Calculated properties

Pu2BrCl5 (Pm) by r2SCAN+rVV10 shifted to the HSE06 gap => zero-frequency electronic refractive index 1.92, high-frequency dielectric constant 3.69, 589 nm refractive index 1.96, long-wavelength birefringence 0.041, birefringence at 589 nm 0.043, Vd 34
yttrium oxytungstate (#13) by r2SCAN shifted to the HSE06 gap => zero-frequency electronic refractive index 2.10, high-frequency dielectric constant 4.40, 589 nm refractive index 2.15, long-wavelength birefringence 0.090, birefringence at 589 nm 0.104, Vd 31
C5H11NO2S (C2/c) by r2SCAN+rVV10 shifted to the HSE06 gap => zero-frequency electronic refractive index 1.65, high-frequency dielectric constant 2.71, 589 nm refractive index 1.66, long-wavelength birefringence 0.048, birefringence at 589 nm 0.050, Vd 52
Al₄InS₇ (#31) by r2SCAN shifted to the HSE06 gap => zero-frequency electronic refractive index 2.22, high-frequency dielectric constant 4.94, 589 nm refractive index 2.38, long-wavelength birefringence 0.070, birefringence at 589 nm 0.224, photon energy at which the direct absorption coefficient reaches 1 μm⁻¹ 1.44 eV
thoreaulite (Ta₂SnO₆) by r2SCAN shifted to the HSE06 gap => zero-frequency electronic refractive index 2.30, high-frequency dielectric constant 5.31, 589 nm refractive index 2.41, long-wavelength birefringence 0.146, birefringence at 589 nm 0.182, Vd 15 [lab value: refractive index 2.388 (at 589 nm, least principal value)]
α-bismuth pyrostannate (#9) by r2SCAN shifted to the HSE06 gap with spin–orbit coupling => zero-frequency electronic refractive index 2.23, high-frequency dielectric constant 4.97, 589 nm refractive index 2.32, long-wavelength birefringence 0.028, birefringence at 589 nm 0.032, Vd 18
CaTlRbCl₄ (#107) by r2SCAN+rVV10 shifted to the HSE06 gap => zero-frequency electronic refractive index 1.72, high-frequency dielectric constant 2.96, 589 nm refractive index 1.75, long-wavelength birefringence 0.032, birefringence at 589 nm 0.034, Vd 32
Cu₂BiNaF₈ (#97) by r2SCAN shifted to the HSE06 gap => zero-frequency electronic refractive index 1.59, high-frequency dielectric constant 2.53, 589 nm refractive index 1.61, long-wavelength birefringence 0.033, birefringence at 589 nm 0.037, Vd 53
NbTlRb₂Cl₆ (#87) by r2SCAN+rVV10 shifted to the HSE06 gap => zero-frequency electronic refractive index 1.80, high-frequency dielectric constant 3.25, 589 nm refractive index 1.83, long-wavelength birefringence 0.016, birefringence at 589 nm 0.062, photon energy at which the direct absorption coefficient reaches 1 μm⁻¹ 3.39 eV
CsNpGeI6 (C2) by r2SCAN+rVV10 shifted to the HSE06 gap => zero-frequency electronic refractive index 2.00, high-frequency dielectric constant 3.99, 589 nm refractive index 2.08, long-wavelength birefringence 0.060, birefringence at 589 nm 0.083, Vd 16
MgTl₃K₃Br₈ (#166) by r2SCAN+rVV10 shifted to the HSE06 gap => zero-frequency electronic refractive index 1.82, high-frequency dielectric constant 3.32, 589 nm refractive index 1.87, long-wavelength birefringence 0.048, birefringence at 589 nm 0.056, Vd 23
BiCdSrI (#166) by r2SCAN+rVV10 shifted to the HSE06 gap => zero-frequency electronic refractive index 3.06, high-frequency dielectric constant 9.37, 589 nm refractive index 3.19, long-wavelength birefringence 0.420, birefringence at 589 nm 0.120, photon energy at which the direct absorption coefficient reaches 1 μm⁻¹ 0.97 eV
CdAg₃Na₃Br₈ (#166) by r2SCAN+rVV10 shifted to the HSE06 gap => zero-frequency electronic refractive index 1.91, high-frequency dielectric constant 3.65, 589 nm refractive index 1.96, long-wavelength birefringence 0.019, birefringence at 589 nm 0.022, Vd 29
C₂₀H₃₀N₈O₈ (#2) by r2SCAN+rVV10 shifted to the HSE06 gap => zero-frequency electronic refractive index 1.71, high-frequency dielectric constant 2.94, 589 nm refractive index 1.77, long-wavelength birefringence 0.315, birefringence at 589 nm 0.384, Vd 16
RuBaNa₂F₈ (#10) by r2SCAN shifted to the HSE06 gap => zero-frequency electronic refractive index 1.51, high-frequency dielectric constant 2.29, 589 nm refractive index 1.53, long-wavelength birefringence 0.058, birefringence at 589 nm 0.062, photon energy at which the direct absorption coefficient reaches 1 μm⁻¹ 4.15 eV
C₅H₆OS (#14) by r2SCAN+rVV10 shifted to the HSE06 gap => zero-frequency electronic refractive index 1.77, high-frequency dielectric constant 3.13, 589 nm refractive index 1.81, long-wavelength birefringence 0.155, birefringence at 589 nm 0.172, Vd 26
CsKLi2Se2 (P4mm) by r2SCAN+rVV10 shifted to the HSE06 gap => zero-frequency electronic refractive index 2.01, high-frequency dielectric constant 4.05, 589 nm refractive index 2.10, long-wavelength birefringence 0.022, birefringence at 589 nm 0.029, Vd 15
SnAg₂SiTe₄ (#42) by r2SCAN+rVV10 shifted to the HSE06 gap => zero-frequency electronic refractive index 3.45, high-frequency dielectric constant 11.9, 589 nm refractive index 2.86, long-wavelength birefringence 1.127, birefringence at 589 nm 1.159, photon energy at which the direct absorption coefficient reaches 1 μm⁻¹ 1.43 eV
Pu₂BiRb₃O₉ (#156) by r2SCAN shifted to the HSE06 gap => zero-frequency electronic refractive index 2.39, high-frequency dielectric constant 5.72, 589 nm refractive index 2.65, long-wavelength birefringence 0.004, birefringence at 589 nm 0.019, photon energy at which the direct absorption coefficient reaches 1 μm⁻¹ 2.36 eV
Pb₂LiNa₃O₆ (#12) by r2SCAN shifted to the HSE06 gap => zero-frequency electronic refractive index 1.99, high-frequency dielectric constant 3.95, 589 nm refractive index 2.07, long-wavelength birefringence 0.084, birefringence at 589 nm 0.094, Vd 14
HoDy₂K₃Se₆ (#12) by r2SCAN+rVV10 shifted to the HSE06 gap => zero-frequency electronic refractive index 2.28, high-frequency dielectric constant 5.19, 589 nm refractive index 2.42, long-wavelength birefringence 0.124, birefringence at 589 nm 0.170, Vd 12
RbFr₂F₃ (#71) by r2SCAN shifted to the HSE06 gap => zero-frequency electronic refractive index 1.55, high-frequency dielectric constant 2.40, 589 nm refractive index 1.56, long-wavelength birefringence 0.004, birefringence at 589 nm 0.005, Vd 72
VBa₂OF₆ (#9) by r2SCAN+U shifted to the HSE06 gap => zero-frequency electronic refractive index 1.63, high-frequency dielectric constant 2.67, 589 nm refractive index 1.65, long-wavelength birefringence 0.152, birefringence at 589 nm 0.167, Vd 52
WO₈P₂ (#62) by r2SCAN shifted to the HSE06 gap => zero-frequency electronic refractive index 1.78, high-frequency dielectric constant 3.16, 589 nm refractive index 1.82, long-wavelength birefringence 0.040, birefringence at 589 nm 0.067, Vd 22
europium dibromide (#164) by r2SCAN+rVV10 shifted to the HSE06 gap => zero-frequency electronic refractive index 1.79, high-frequency dielectric constant 3.20, 589 nm refractive index 1.84, long-wavelength birefringence 0.089, birefringence at 589 nm 0.116, Vd 18
MgHf(SO4)3 (R3c) by r2SCAN shifted to the HSE06 gap => zero-frequency electronic refractive index 1.58, high-frequency dielectric constant 2.49, 589 nm refractive index 1.59, long-wavelength birefringence 0.003, birefringence at 589 nm 0.004, Vd 61
C₂₀H₂₆Cl₆N₆O₄Pu (#2) by r2SCAN+rVV10 shifted to the HSE06 gap => zero-frequency electronic refractive index 1.75, high-frequency dielectric constant 3.06, 589 nm refractive index 1.78, long-wavelength birefringence 0.318, birefringence at 589 nm 0.353, photon energy at which the direct absorption coefficient reaches 1 μm⁻¹ 3.86 eV
InTlK₂Br₆ (#146) by r2SCAN+rVV10 shifted to the HSE06 gap => zero-frequency electronic refractive index 1.88, high-frequency dielectric constant 3.53, 589 nm refractive index 1.96, long-wavelength birefringence 0.022, birefringence at 589 nm 0.027, Vd 13
Rb2Bi2PaS6 (C2/m) by r2SCAN+rVV10 shifted to the HSE06 gap => zero-frequency electronic refractive index 2.36, high-frequency dielectric constant 5.56, 589 nm refractive index 2.51, long-wavelength birefringence 0.245, birefringence at 589 nm 0.351, photon energy at which the direct absorption coefficient reaches 1 μm⁻¹ 2.24 eV
Na2Pa2O5Cl2 (I4/mmm) by r2SCAN shifted to the HSE06 gap => zero-frequency electronic refractive index 1.81, high-frequency dielectric constant 3.27, 589 nm refractive index 1.84, long-wavelength birefringence 0.024, birefringence at 589 nm 0.026, Vd 34
Ce₂CaPN₅ (#140) by r2SCAN shifted to the HSE06 gap => zero-frequency electronic refractive index 3.04, high-frequency dielectric constant 9.22, 589 nm refractive index 3.89, long-wavelength birefringence 0.227, birefringence at 589 nm 0.564, photon energy at which the direct absorption coefficient reaches 1 μm⁻¹ 1.86 eV
ZrTe2Br5 (C2/m) by r2SCAN+rVV10 shifted to the HSE06 gap => zero-frequency electronic refractive index 2.55, high-frequency dielectric constant 6.51, 589 nm refractive index 1.98, long-wavelength birefringence 0.577, birefringence at 589 nm 0.759, photon energy at which the direct absorption coefficient reaches 1 μm⁻¹ 1.54 eV